Q: What does CCSD(T)//ωB97X-D3(BJ) give for RuClBr → RuCl + Br (gas phase) (remark: not checked against measurements; includes a large, rough spin-orbit shift)?
A: The BDE(0 K) is 3.49 eV.

Task: estimate the DFT-LDA result for boron-doped wurtzite Ga0.75Sc0.25N (4.17% of cation sites) (stress-free, one quasi-random Ga34Sc12B2N48 cell) (remark: not checked against measurements).
Answer: longitudinal wave velocity along the c axis at constant electric displacement 7.31 km s⁻¹